According to r²SCAN, an In atom (with a share of the trapped electrons; neighbours O at 2.15, 2.16, 2.27 and 2.43 Å; nearest metal Zn at 2.94 Å; 1.88 Å from the defect) at an O vacancy (charge 0; the missing O was bonded to 1 In and 2 Zn; nearest metals Zn at 1.9 Å, In at 1.9 Å, Zn at 2.3 Å, Ga at 2.8 Å and Ga at 3.0 Å) in am-InGaZnO$_{4}$ (remark: a learned potential made the glass) has a s-electron gain inside the atomic sphere vs. the same atom with no defect of 0.14.